formula  space group  method  result
lithium copper phosphide Li3Cu2P2  #156  r2SCAN  crystal density 3.32 g/cm³; E_compound − E_competing phases 37 meV atom⁻¹; cohesive energy 3.29 eV per atom; density of states at the Fermi energy 0.15 per eV per atom
quartz-type BPO4  -  HSE06  theoretical band gap Eg 9.35 eV